Computed values

Mg₂CdS₃ (Cmc2₁) by r2SCAN+rVV10 → density 3.07 g/cm³, energy above competing phases 31 meV/atom, cohesive energy 3.72 eV/atom